DFT results

Task: estimate the r2SCAN+U+rVV10 result for TlMnVCl6 (thallium manganese vanadium chloride) (space group C2, #5).
Answer: nearest neighbours (V–Cl) 2.38 Å, nearest neighbours (Mn–Cl) 2.52 Å and nearest neighbours (Tl–Cl) 3.13 Å

Task: estimate the r2SCAN result for Sr2Ni2Ga3 (space group C2/m).
Answer: nearest neighbours (Ni–Ga) 2.42 Å and nearest neighbours (Sr–Ni) 3.00 Å

Task: estimate the r2SCAN+U+rVV10 result for Cs2MnBr2Cl4 (space group I4/mmm, #139).
Answer: nearest neighbours (Mn–Cl) 2.30 Å, nearest neighbours (Mn–Br) 2.49 Å and nearest neighbours (Cs–Cl) 3.61 Å

Task: estimate the r2SCAN result for NaLaSiO4 (space group Pnma, #62).
Answer: nearest neighbours (Si–O) 1.62 Å, nearest neighbours (Na–O) 2.37 Å and nearest neighbours (La–O) 2.43 Å

Q: What does r2SCAN give for BaWN3 (barium tungsten nitride) (space group P1, #1)?
A: The nearest neighbours (N–N) is 1.46 Å, the nearest neighbours (W–N) is 1.77 Å and the nearest neighbours (Ba–N) is 2.67 Å.

Task: estimate the r2SCAN result for the La-Ni-Cu compound La4Ni2Cu (space group Cc, #9).
Answer: nearest neighbours (Ni–Cu) 2.61 Å and nearest neighbours (La–Ni) 2.63 Å

Task: estimate the r2SCAN result for Ca2FeIr2 (space group Immm).
Answer: nearest neighbours (Fe–Ir) 2.50 Å and nearest neighbours (Ca–Ir) 3.05 Å

Task: estimate the r2SCAN result for the Ca-Mg-Ag compound Ca2Mg5Ag3 (space group Cmc21, #36).
Answer: nearest neighbours (Mg–Ag) 2.76 Å and nearest neighbours (Ca–Ag) 3.05 Å

Q: What does r2SCAN+rVV10 give for Rb2SrHgCl6 (rubidium strontium mercury chloride) (space group P21/c, #14)?
A: The nearest neighbours (Hg–Cl) is 2.64 Å, the nearest neighbours (Sr–Cl) is 2.84 Å and the nearest neighbours (Rb–Cl) is 3.26 Å.

Task: estimate the r2SCAN+rVV10 result for Rb2Re3Se6 (rubidium rhenium selenide) (space group C2/c, #15).
Answer: nearest neighbours (Se–Se) 2.44 Å, nearest neighbours (Re–Se) 2.50 Å and nearest neighbours (Rb–Se) 3.29 Å

Q: What does r2SCAN give for HfOS (hafnium oxysulfide) (space group P213, #198)?
A: The nearest neighbours (Hf–O) is 2.08 Å and the nearest neighbours (Hf–S) is 2.57 Å.

Q: What does r2SCAN+rVV10 give for PdAu2Bi6 (space group P21/c)?
A: The nearest neighbours (Pd–Bi) is 2.79 Å and the nearest neighbours (Au–Bi) is 2.88 Å.

Q: What does r2SCAN give for the Ca-La-Pt-Ga compound CaLaPtGa (space group Amm2, #38)?
A: The nearest neighbours (Pt–Ga) is 2.66 Å, the nearest neighbours (La–Pt) is 3.08 Å and the nearest neighbours (Ca–Ga) is 3.09 Å.

Task: estimate the r2SCAN result for Hf2PdGa2 (space group P4/mbm).
Answer: nearest neighbours (Ga–Ga) 2.50 Å, nearest neighbours (Pd–Ga) 2.52 Å and nearest neighbours (Hf–Ga) 2.73 Å

Task: estimate the r2SCAN result for HfTiIr4Zn2 (space group P4/mmm).
Answer: nearest neighbours (Ir–Zn) 2.64 Å, nearest neighbours (Ti–Ir) 2.64 Å and nearest neighbours (Hf–Ir) 2.71 Å

Task: estimate the r2SCAN result for PdAs (palladium arsenide) (space group P63/mmc, #194).
Answer: nearest neighbours (Pd–As) 2.60 Å